Computed values

HSE06 gives a vacancy of O next to a vacancy of Zn in InGaZnO4 (space group P2/m) (Ga and Zn ordered in rows, charge +1, spin 1/2, on the O site with 2 Ga and 2 Zn at a mean 1.99 Å, about C1 symmetry, nucleus: Ga with 4 O at 1.84 to 1.96 Å, 3.84 Å from the atom with the most spin) (remark: the isotropic part lacks core polarization) an isotropic hyperfine parameter a(⁶⁹Ga) of -8.99 MHz and a Ga-69 dipolar hyperfine constant A_dip (A∥ = A_iso + 2A_dip) of 0.23 MHz.
HSE06 gives the N_Ga defect in GaN (charge +3, spin 1/2, about Cs symmetry, nucleus: Ga with 4 N at 1.93 to 1.97 Å, 4.96 Å from the atom with the most spin) (remark: rough, as it's sensitive to the k-mesh; the isotropic part lacks core polarization) an isotropic hyperfine parameter a(⁶⁹Ga) of -3.95 MHz and a Ga-69 dipolar hyperfine constant A_dip (A∥ = A_iso + 2A_dip) of 0.37 MHz.
PBEsol on HSE06 geometries predicts that P on O's site in beta-Ga2O3 (space group C2/m) (charge 0, spin 1/2, on the O site with 3 Ga at a mean 1.91 Å, about Cs symmetry, nucleus: Ga with 3 O at 1.83 to 1.84 Å and 1 P at 2.20 Å, 2.2 Å from the atom with the most spin) (remark: this charge is never the stable one; the isotropic part lacks core polarization) has an isotropic hyperfine parameter a(⁶⁹Ga) of -50.0 MHz and a Ga-69 dipolar hyperfine constant A_dip (A∥ = A_iso + 2A_dip) of 3.72 MHz.